With r²SCAN+rVV10, we obtain for hexagonal ordered K₂NaSb₀.₅As₀.₅ in P-6m2 a mean on site force constant (K) of 26 N/m, a mean on site force constant (Na) of 28 N/m, a mean on site force constant (Sb) of 54 N/m and a mean on site force constant (As) of 40 N/m.
With HSE06+SOC, we obtain for hole carriers in monoclinic BiCaCuS₃ in P2₁/m a highest power factor over relaxation time (300 K) of 15 ×10¹⁰ W/(m K² s), a highest power factor over relaxation time (600 K) of 18 ×10¹⁰ W/(m K² s) and a highest power factor over relaxation time (900 K) of 20 ×10¹⁰ W/(m K² s).
Calculations on hexagonal AlGd₃S₇Zn in P6₃ (at 300 K) with DFT (r2SCAN) yield a lattice thermal conductivity within one 100 nm grain (a) of 0.91 W/(m K), a lattice thermal conductivity within one 100 nm grain (b) of 0.91 W/(m K) and a lattice thermal conductivity within one 100 nm grain (c) of 1.6 W/(m K).
Calculations on monoclinic ordered Hg₀.₅Zn₀.₅S in Cm with DFT (r2SCAN) (remark: signs depend on the cell's orientation) yield a piezoelectric stress coefficient (e11) of 0.47 C/m², a piezoelectric stress coefficient (e12) of -0.18 C/m², a piezoelectric stress coefficient (e13) of -0.28 C/m², a piezoelectric stress coefficient (e15) of 0.21 C/m², a piezoelectric stress coefficient (e24) of -0.40 C/m² and a piezoelectric stress coefficient (e26) of -0.20 C/m².
With r²SCAN+rVV10, we obtain for tetragonal CuC₈H₁₆S₄Br in I4 (remark: has imaginary modes; without LO-TO splitting) a highest zone-center phonon frequency of 3100 cm-1.
Calculations on tetragonal BaMnNd₂S₅ in I4/mcm with DFT (r2SCAN) yield a rms displacement along one axis at 0 K (Ba) of 0.043 Å, a rms displacement along one axis at 0 K (Nd) of 0.036 Å, a rms displacement along one axis at 0 K (Mn) of 0.046 Å and a rms displacement along one axis at 0 K (S) of 0.056 Å.
Calculations on monoclinic FSeY in P2₁/m with DFT (r2SCAN) yield a highest phonon frequency of 485 cm-1, a mean phonon frequency of 191 cm-1, a Debye temperature of the mean phonon frequency of 366 K, a widest phonon gap of 0 cm-1, a zero point energy of 35.4 meV/atom and an isochoric specific heat at 298 K of 0.367 J/(g K).
With DFT (r2SCAN), we obtain for Pd2Si in P-62m a compliances at 0 K (S11 + S12) of 6.65 1/TPa, a compliances at 0 K (S13) of -5.50 1/TPa and a compliances at 0 K (S33) of 14.1 1/TPa.
With HSE06+SOC, we obtain for hole carriers in trigonal GeO₆SrW in P312 a Seebeck coefficient at 300 K (doping 1e+18 per cm³) of 791 μV/K, a Seebeck coefficient at 300 K (doping 1e+19 per cm³) of 592 μV/K, a Seebeck coefficient at 300 K (doping 1e+20 per cm³) of 396 μV/K and a Seebeck coefficient at 300 K (doping 1e+21 per cm³) of 208 μV/K.
With DFT (r2SCAN), we obtain for rhombohedral F₁₅ScZr₃ in R-3c (at 300 K) a lattice thermal conductivity (a) of 2.8 W/(m K), a lattice thermal conductivity (b) of 2.8 W/(m K) and a lattice thermal conductivity (c) of 4.1 W/(m K).
With r²SCAN+U, we obtain for monoclinic KMnO₁₂P₄ in C2/m (remark: without LO-TO splitting) a highest zone-center phonon frequency of 1325 cm-1.
Calculations on monoclinic Bi₂Se₇Sn₄ in C2/m with HSE06+SOC yield a undoped Seebeck coefficient (third, 300 K) of 40 μV/K, a undoped Seebeck coefficient (third, 600 K) of 38 μV/K and a undoped Seebeck coefficient (third, 900 K) of 40 μV/K.